Simulation summary

CaCu8Mg3 (space group R3m, no. 160) / r2SCAN / energy width ΔE of the hyperbolic window: 0.00 eV / mean interband ε″ (800–2500 nm): 41
HfNiZn (space group P-62m, no. 189) / r2SCAN / ⟨q_Bader⟩(Hf): 1.58 e / ⟨q_Bader⟩(Ni): -1.23 e / ⟨q_Bader⟩(Zn): -0.35 e
CeCrF5 (space group C2/c, no. 15) / r2SCAN+U / E above hull: 90 meV atom⁻¹ / volumetric mass density: 4.04 g/cm^3
Ni6GaGe (space group Fm-3m) / r2SCAN / local magnetic moment on Ni: 0.26 μ_B
Mo3Nb2V3 (space group Immm, no. 71) / r2SCAN / volume-normalized absorption cross section of a small nanosphere in water (400–700 nm): 11 μm²/μm³ / volume-normalized absorption cross section of a small nanosphere in water (700–1350 nm): 3.6 μm²/μm³
Ca3Ir(CN)3 (space group P63/m) / r2SCAN / m_h (∥ ab): 3.0 m₀ / effective hole mass along the crystallographic c axis: 3.6 m₀
HfPtRhZn (space group I-4m2, no. 119) / r2SCAN / calculated band gap E_g: 0.00 eV
MoFe2Ni (space group P4/mmm) / r2SCAN / Bader volume averaged over Mo sites: 13.6 Å3 / Bader volume averaged over Fe sites: 11.2 Å3 / Bader volume averaged over Ni sites: 11.8 Å3
F2I4Rb2Ti (space group C2/m, no. 12) / r2SCAN+rVV10 / EFG tensor eigenvalue V_zz for F: 2.10 ×10²¹ V/m² / asymmetry parameter η of the F EFG tensor: 0.05
MgMn5Br12 (space group C2/m) / r2SCAN+U+rVV10 / spontaneous magnetization: 0.12 T
K2Se2TeTi (space group Cmcm, no. 63) / r2SCAN+rVV10 / calculated spin-orbit-corrected direct band-gap energy: 0.75 eV
BaF6Si (space group R-3m, no. 166) / r2SCAN + SOC / r2SCAN band gap with spin-orbit coupling: 8.79 eV
C6H9ClN2O2 (space group C2/c) / HSE06 / calculated band gap E_g: 5.46 eV
Ag2PS4Sb (space group Cm, no. 8) / r2SCAN shifted to the HSE06 gap / calculated E_onset − E_g: 0.12 eV / direct absorption onset at α = 10 μm⁻¹: 2.39 eV / α at 589 nm (direct transitions only): 2.0 per μm / ideal solar cell efficiency for a 0.5 μm thick absorber with direct absorption only: 19.8 %
OOsPPr (space group P4/nmm, no. 129) / r2SCAN / N(E_F): 0.18 per eV per atom
YAu3Ga (space group Pnma) / r2SCAN / EFG tensor eigenvalue V_zz for Y: -6.96 ×10²¹ V/m² / asymmetry parameter η of the Y EFG tensor: 0.68 / EFG tensor eigenvalue V_zz for Ga: 5.94 ×10²¹ V/m² / asymmetry parameter η of the Ga EFG tensor: 0.94 / Ga NQCC (absolute value): 24.6 MHz / highest nuclear quadrupole resonance frequency of gallium: 14.0 MHz
C12H12Cl2N2Pt (space group C2/c, no. 15) / r2SCAN+rVV10 / calculated band gap E_g: 2.41 eV
Ba3Zr2MoO9 (space group C2/m) / HSE06 / calculated band gap E_g: 1.18 eV
C20H16Cu2N4O21V8 (space group P-1) / r2SCAN+rVV10 / total magnetic moment per atom: 0.00 μB per atom
CmH2Cl (space group P-3m1, no. 164) / r2SCAN+rVV10 / mean net Bader charge per curium atom: 1.85 e / ⟨q_Bader⟩(H): -0.59 e / ⟨q_Bader⟩(Cl): -0.68 e
Rh2Y3 (space group P-3m1, no. 164) / r2SCAN / distance between the nearest yttrium and rhodium atoms: 2.92 angstrom
Ti6CS2 (space group C2/m) / r2SCAN / Bader volume averaged over Ti sites: 12.2 Å3 / Bader volume averaged over C sites: 13.1 Å3 / Bader volume averaged over S sites: 18.9 Å3
BaNi12P6 (space group R-3m, no. 166) / r2SCAN / Ba 5p electron count per atom (filled states): 6.0 / occupied Ba 5p band centre relative to E_F: -13.35 eV / Ni 3d electron count per atom (filled states): 8.9 / occupied Ni 3d band centre relative to E_F: -2.45 eV / P 3p electron count per atom (filled states): 3.9 / occupied P 3p band centre relative to E_F: -5.57 eV
BeCsPuSe3 (space group P21/m, no. 11) / r2SCAN+rVV10 / spontaneous magnetization: 0.32 T